DFT results

We ran rev-vdW-DF2 on a freestanding sheet of Zr₃HfS₈ (R3̄m) (1-layer-thick film) and found that its cleavage energy is 0.3 J/m².

When neutral antisite Ta on the vanadium sublattice (Ta(V)) in V₂TaZrGe₂ (P4mm) (simulation box of 24 atoms) is calculated with r2SCAN+SOC, the near-Fermi-level density of states (DOS, window half-width ≈ 0.4 eV) is 0.427 states/eV per atom.